Calculated properties

initially bare amorphous InGaZnO4, then modified (added HCl: 6.0 per nm²), recoil ejection of GaCl from the surface, kick along the outward normal to the group GaCl as a whole with ligands that it shared with its neighbours, which has 4 Ga-O and 1 Cl-Zn bonds to the surface and whose Ga lies 3.52 Å below the highest atom, 1.16 nm² cell at 0 K by r²SCAN molecular dynamics (remark: not checked against measurements; may be off, as the trajectory didn't conserve energy well; a learned potential made the glass) => outward kinetic energy left to the GaCl2(OH) once it has escaped (estimated after a recoil of 14.28 eV) 0.40 eV